Task: estimate the r2SCAN result for Pt2Si in I4/mmm.
Answer: DOS near EF (about ±0.4 eV) 0.252 states/eV per atom

Task: estimate the LDA result for the (110) surface plane of TaMn intermetallic in Pm-3m (6.4 Å film).
Answer: magnetic moment 0.34 μB/atom

Task: estimate the HSE06 result for the (100) surface of Pb4SnSe2Te3 in I4mm (4.4 Å film).
Answer: theoretical bandgap 1.76 eV

Q: What does optPBE-vdW give for ZrRh2Cu in P4/mmm?
A: The DOS near EF (about ±0.4 eV) is 0.808 states/eV per atom.